DFT results

Hg3In3As2PSe3 (space group Cm)
functional: DFT-PBEsol
formation energy: -0.22 eV per atom

CdKRbSe4Zn2 (space group Cm)
functional: DFT-r2SCAN
formation energy: -1.03 eV per atom

AgAlSc2 (space group P4/mmm)
functional: DFT-PBEsol
formation energy: -0.39 eV per atom

HgMgMn2Te4 (space group Pm)
functional: DFT-r2SCAN
remark: not the ground state
formation energy: -0.59 eV per atom

BrK2O6Y (space group Fm-3m)
functional: MACE-MPA-0 (machine-learned potential)
formation energy: -1.41 eV per atom

Bi2CuO6Re (space group C2/m)
functional: optB88-vdW
remark: doubtful: it includes the strain energy of another functional's geometry
formation energy: -1.31 eV per atom

Al3BSb4 (space group R3m)
functional: DFT-HSE06
formation energy: 0.01 eV per atom

Ca2FN2 (space group C2/c)
functional: DFT-PBEsol
formation energy: -1.69 eV per atom

Mg5SSeTe3 (space group R3m)
functional: BEEF-vdW
formation energy: -1.05 eV per atom

MoPt3 (space group I4/mmm)
functional: DFT-r2SCAN
formation energy: -0.28 eV per atom

C2N2NbTi3 (space group Cmmm)
functional: r2SCAN+SOC
formation energy: -1.40 eV per atom

Ge3SiSn4 (space group R3m)
functional: optB88-vdW
formation energy: 0.10 eV per atom

AuZn2Zr3 (space group P4mm)
functional: r2SCAN+D3(BJ)-ATM+SOC
formation energy: -0.34 eV per atom

S2Se4V2Zr (space group C2)
functional: DFT-HSE06
remark: doubtful: it includes the strain energy of another functional's geometry
formation energy: -1.10 eV per atom

BaO4 (space group C2/c)
functional: DFT (LDA)
formation energy: -1.47 eV per atom

RbScTe2 (space group R-3m)
functional: DFT-r2SCAN
formation energy: -1.48 eV per atom

Cu2GeMgSeTe3 (space group Cm)
functional: DFT-PBEsol
formation energy: -0.28 eV per atom

Ba3GeO9Sn2 (space group P-3m1)
functional: DFT-r2SCAN
formation energy: -2.42 eV per atom

CaI3Tl (space group P2_1/m)
functional: rVV10
formation energy: -1.53 eV per atom

AsBIn3Sb3 (space group Pm)
functional: DFT (LDA)
formation energy: 0.19 eV per atom

AgLaPt2Tl2 (space group Cccm)
functional: r2SCAN+SOC
formation energy: -0.28 eV per atom

CuGeHgNaSSe3 (space group P1)
functional: SevenNet-0 (machine-learned potential)
formation energy: -0.42 eV per atom

CdO3Zn2 (space group P3m1)
functional: TM
formation energy: -1.24 eV per atom

Mo2Se5Ta2Te3 (space group P3m1)
functional: DFT-HSE06
remark: doubtful: it includes the strain energy of another functional's geometry
formation energy: -0.63 eV per atom